First-principles data

* free pair of neutral boron and vanadium atoms, lowest electronic state found, spin-unrestricted: scalar-relativistic r2SCAN (remark: spin-contaminated, so the true ground state's may differ) 2M_S at R = 0.125 Å 0.00, 2M_S at R = 0.15 Å 0.00, 2M_S at R = 0.2 Å 0.00, 2M_S at R = 0.25 Å 0.00, 2M_S at R = 0.3 Å 0.00, 2M_S at R = 0.35 Å 0.00